Simulation summary

V6WFe [No. 38], +1% isotropic strain within the (001) plane; HSE06; volume 13.1 Å³ per atom
Ta3TiV2Pt2 [I4mm]; HSE06; density of states within about 0.2 eV of the Fermi level 0.647 states/eV per atom
Ta4FeIr3 [No. 139]; rev-vdW-DF2; density of states within about 0.2 eV of the Fermi level 0.887 states/eV per atom
PuCu2Si2 [No. 139]; HSE06; density of states within about 0.4 eV of the Fermi level 0.495 states/eV per atom; largest spin moment on one atom 4.868 μB
CaZnSi [No. 194], -0.75% isotropic strain within the (0001) plane; PET-OMAD-S (machine-learned potential); volume 20.2 Å³ per atom
CH2N4 [No. 1]; GAM; calculated band gap 5.03 eV
NaO2Cl [No. 63]; r2SCAN; volume 14.8 Å³ per atom
AgCr4MnSe8 [No. 216]; PBEsol; density of states within about 0.4 eV of the Fermi level 0.271 states/eV per atom; spin polarisation near the Fermi level 88.52 %; largest spin moment on one atom 3.987 μB
Mg2NiLi [No. 225]; AM05; density of states within about 0.2 eV of the Fermi level 0.481 states/eV per atom; mean Fermi velocity 6.523 10⁵ m/s
Ba4CuO5 [I4/m]; MACE-MPA-0 (machine-learned potential); lowest optical phonon at the zone centre (negative if imaginary) -199.7 cm⁻¹
EuMgBi2 [I4/mmm]; HSE06; largest spin moment on one atom 7.011 μB
NbVF6 [No. 139]; r2SCAN (remark: doubtful: it includes the strain energy of another functional's geometry); formation energy -3.20 eV per atom